Computed values

According to r2SCAN meta-GGA, a Ga vacancy near the Al2SiO5/GaN(0001) interface (distance from interface 1 3.5 Å, within GaN, (0001) Ga-face in contact with Al2SiO5) (remark: one site in one model; the same calculation in HSE06 missed its lab check) has a transition level above valence band of GaN (-2/-3) of 1.93 eV.

According to HISS, a Si DB (3 N back-bonds) with P on the Si site, Si3N4 on polar GaN, near-interface (5.1 Å inside the a-Si3N4 layer, measured from interface 2 with the N-face (000-1) of GaN) (remark: one site in one model; one charge is only metastable; the same calculation in HSE06 missed its lab check) has a transition level above valence band of GaN (-1/-2) of 4.14 eV.